- monoclinic HfTi3N (Pm, No. 6): DFT (r2SCAN) volume 15.5 Å³ per atom